Computed values

Calculations on Sn2Pb2SeTe3 (space group Pm) with rev-vdW-DF2 yield a calculated energy band gap of 0.39 eV. Calculations on orthorhombic Mo₃WSe₈ (space group Imm2, No. 44) (+1.2% biaxial strain in the (010) plane) with LDA yield a calculated energy band gap of 0.73 eV. Calculations on orthorhombic Mg₂CdO₃ (space group Immm, No. 71) with RPBE+D3 yield a calculated energy band gap of 1.72 eV. With HSE06@PBE, we obtain for trigonal Na₃TaNb₂O₉ (space group P3̄m1, No. 164) (+1% biaxial strain in the (0001) plane) a calculated energy band gap of 3.61 eV.